yttrium scandium gallium nitride (Y2Sc3Ga2N7) (space group I4mm, No. 107)
functional: DFT-HSE06
remark: doubtful: it includes the strain energy of another functional's geometry
formation energy: -1.36 eV per atom

ordered Os2Si1.5Ge1.5 (space group C222, No. 21)
functional: DFT-r2SCAN
formation energy: -0.22 eV per atom

ordered Sc2Te0.75Se2.25 (space group C2, No. 5)
functional: DFT-PBEsol
calculated band gap: 0.17 eV

intermetallic Pd2PtNi3 (space group R-3m, No. 166)
functional: DFT-PBEsol
volume: 12.7 Å³ per atom

rubidium scandium telluride (RbSc5Te8) (space group C2/m, No. 12), ε_[100] = -1%, uniaxial
functional: DFT-r2SCAN
energy relative to the unstrained cell: 0.507 meV/atom
uniaxial stress, positive in tension: -0.468 GPa

Al4NPAs2 (space group P-4m2, No. 115)
functional: DFT-HSE06
calculated band gap: 1.44 eV

ordered NaNbSe1.5Te0.5 (space group P3m1, No. 156)
functional: DFT-r2SCAN
bulk modulus: 63 GPa

tantalum tungsten molybdenum sulfide (TaWMo2S8) (space group P3m1, No. 156)
functional: DFT (LDA)
remark: doubtful: it includes the strain energy of another functional's geometry
formation energy: -1.09 eV per atom

Sr2AlNbO6 (space group C2/m)
functional: DFT-PBEsol
calculated smallest direct gap: 3.088 eV

TlZnSbBr6 (space group P312, No. 149)
functional: DFT-HSE06
mean electron effective mass: 1.21 electron masses

intermetallic YTiPt2 (space group P4/mmm, No. 123)
functional: DFT-r2SCAN
density of states within about 0.2 eV of the Fermi level: 0.628 states/eV per atom
mean Fermi velocity: 4.433 10⁵ m/s

intermetallic Zr5Cu2Zn (space group I4/mmm, No. 139)
functional: DFT-PBEsol
density of states within about 0.2 eV of the Fermi level: 0.882 states/eV per atom

cadmium aluminum oxide (CdAl2O4) (space group R3m, No. 160)
functional: DFT-HSE06
density: 5.195 g/cm³
mean distance to the nearest neighbour: 1.919 Å
lattice constant a: 5.891 Å
lattice constant c: 58.80 Å
mean distance from the Al site to its first shell of neighbours: 1.938 Å

CSi7 (space group P-4m2, No. 115)
functional: GFN1-xTB (tight binding)
elastic constant C33: 154.4 GPa
elastic constant C44: 67.28 GPa
Poisson's ratio (Hill average): 0.283
Vickers hardness (empirical estimate): 8.181 GPa
longitudinal speed of sound in a polycrystal: 8.827 km/s
transverse speed of sound in a polycrystal: 4.852 km/s

calcium iridium indium germanide (Ca2Ir4InGe3) (space group P-4m2, No. 115)
functional: DFT-PBEsol
elastic constant C33: 209.1 GPa
elastic constant C44: 35.35 GPa
Poisson's ratio (Hill average): 0.369
longitudinal speed of sound in a polycrystal: 4.292 km/s
transverse speed of sound in a polycrystal: 1.955 km/s
elastic Debye temperature: 248.4 K

VWNbS6 (space group Cm)
functional: rev-vdW-DF2
mean distance from the W site to its 6 nearest neighbours: 2.423 Å

Cr4Cu2CN (space group Pmm2, No. 25), ε_[001] = -0.75%, uniaxial
functional: DFT-PBEsol
longest distance from C to its first shell of neighbours: 1.968 Å
mean transverse strain: 0.152 %

Ta5Ag3 (space group C2/m), on the lattice of Mo5Ag3
functional: DFT-r2SCAN
mean distance to the nearest neighbour: 2.645 Å

TiNb3CN3 (space group P3m1, No. 156)
functional: DFT-PBEsol
volume: 10.5 Å³ per atom

Co5Pd2Ni5 (space group C2/m), -2% biaxial strain in the (010) plane
functional: DFT-r2SCAN
calculated band gap: 0.00 eV

nickel selenide (NiSe2) (space group Pbca, No. 61)
functional: optB86b-vdW
remark: doubtful: it includes the strain energy of another functional's geometry
energy relative to the pyrite structure: 1.84 meV/atom

intermetallic MnPdNi6 (space group P-6m2, No. 187)
functional: PET-OMat-S (machine-learned potential)
bulk modulus: 183 GPa

Mo3Co2Cu3 (space group R32), on the lattice of Mo3Rh2Cu3
functional: MACE-MPA-0 (machine-learned potential)
elastic constant C44: 58.19 GPa
Poisson's ratio (Hill average): 0.310
longitudinal speed of sound in a polycrystal: 4.830 km/s
transverse speed of sound in a polycrystal: 2.535 km/s
elastic Debye temperature: 348.1 K

intermetallic CaAu4In2 (space group I4/mmm, No. 139)
functional: DFT-r2SCAN
density: 12.09 g/cm³
mean distance to the nearest neighbour: 2.861 Å
lattice constant a: 7.108 Å
lattice constant c: 5.752 Å
mean distance from the In site to its 10 nearest neighbours: 2.929 Å